Calculated properties

CH4 adsorbed on bare bixbyite Y2O3(111) (coverage 0.52 per nm², intact) was studied in r2SCAN+rVV10, where its shortest bond from adsorbate C to surface Y equals 3.21 Å and its largest change in C-H bond length on adsorption equals 0.006 Å.